[r2SCAN] La2PtGa10 [I4/mmm]: mean density of states in a window of roughly ±0.4 eV centred on EF = 0.247 states/eV per atom
[AM05] W-Ta-Al compound WTa2Al8 [C2/m], -1% uniaxial strain along [001]: mean density of states in a window of roughly ±0.4 eV centred on EF = 0.394 states/eV per atom